First-principles data

[r²SCAN] Ga6 Hf1 O2 Zr9 (space group P1), two solute atoms far from each other: shortest Hf–Hf distance = 5.312 Å
[r²SCAN] HfTi7Zn4N4 (space group P-3m1), middle pair: shortest Hf–Hf distance = 4.367 Å